DFT (PBE) run on KInH2S2 [Pm, no. 6] (remark: doubtful: it includes the strain energy of another functional's geometry) finished: E_f = -0.44 eV atom⁻¹
DFT (PBE) run on Ta5NbC6 [P-3m1, no. 164] finished: E_f = -0.65 eV atom⁻¹
rev-vdW-DF2 run on ZrMo3Se5Te3 [P3m1, no. 156] finished: E_f = -0.50 eV atom⁻¹
MACE-MPA-0 (machine-learned potential) run on BVC2 [R3m, no. 160] finished: E_f = 0.35 eV atom⁻¹
optB88-vdW run on PbPtS4 [P-3m1] finished: E_f = -0.33 eV atom⁻¹
DFT (PBEsol) run on PtAgCu2 [P2, no. 3] finished: E_f = 0.00 eV atom⁻¹
DFT (PBE) run on Cu2PtNi [Cmmm] finished: E_f = -0.03 eV atom⁻¹
DFT (PBE) run on Hf4CoSb2 [I4/mcm, no. 140] finished: E_f = -0.48 eV atom⁻¹
MACE-MPA-0 (machine-learned potential) run on Sc3TaO7 [C222_1, no. 20] finished: E_f = -3.43 eV atom⁻¹
DFT (r2SCAN) run on Cr5B2Si [I4/mcm] finished: E_f = -0.21 eV atom⁻¹
AM05 run on Ca3Ag3As2P [P3, no. 143] (remark: doubtful: it includes the strain energy of another functional's geometry) finished: E_f = -0.82 eV atom⁻¹
MACE-MPA-0 (machine-learned potential) run on TlSbO3 [R-3] finished: E_f = -1.07 eV atom⁻¹
DFT (PBE) run on Ca2Ni3Ge2 [Pmma, no. 51] finished: E_f = -0.51 eV atom⁻¹
DFT (PBE) run on Sr2HfGeO6 [Fm-3m, no. 225] finished: E_f = -2.80 eV atom⁻¹
DFT (r2SCAN) run on PtCo2Ge6 [Immm, no. 71] (remark: doubtful: it includes the strain energy of another functional's geometry) finished: E_f = -0.12 eV atom⁻¹
PET-OMat-S (machine-learned potential) run on PdAu2In3 [R3m, no. 160] finished: E_f = -0.22 eV atom⁻¹